First-principles data

an adlayer of NH on Al-terminated Ni2Al3(10-11), 1.21 nm² cell by RPBE//rev-vdW-DF2 (remark: not checked against measurements) -> average formation energy per adsorbate at a coverage of 0.8 nm⁻², relative to gas-phase NH3 and H2 -0.84 eV, average formation energy per adsorbate at a coverage of 2.5 nm⁻², relative to gas-phase NH3 and H2 -0.84 eV, average formation energy per adsorbate at a coverage of 4.1 nm⁻², relative to gas-phase NH3 and H2 -0.80 eV
monoclinic hafnium oxide, hafnium-site lutetium paired with a vacancy on the oxygen sublattice, charge 0, spin 1/2, on the O site with 3 Hf at a mean 2.08 Å, about C1 symmetry, nucleus: O with 2 Hf at 2.02 to 2.04 Å and 1 Lu at 2.21 Å, 3.67 Å from the atom with the most spin by DD-PBE0 on HSE06 geometries -> isotropic part of the ¹⁷O hyperfine tensor -8.42 MHz, axial component of the ¹⁷O hyperfine tensor, (A∥ − A_iso)/2 -2.16 MHz, eQV_zz/h at the ¹⁷O nucleus 1.18 MHz, spin-up minus spin-down electron count in the atom's Voronoi cell 0.032 electrons